Crystal & Case & Theory & Wiberg bond order (WBO) of the gallium–nitrogen bond to the leaving group & IAO charge on the central Ga atom [e] & Partial charge on the leaving nitrogen from intrinsic atomic orbital analysis [e] \\
\hline
the intermediate in the aqueous cleavage of the Ga-N bond of Ga(OH)F(H2O)-NHGa(OH)2(H2O) (a cluster model of GaN) by H2O2 (keeping its O-O bond) & 3 further explicit waters, etchant at 1 mol/L, a path on which the metal first binds the new group; at this point: with the bond whole and a new group other than water on the metal & ωB97M-V/SMD//B3LYP-D4 & 0.55 & 1.40 & -0.96 \\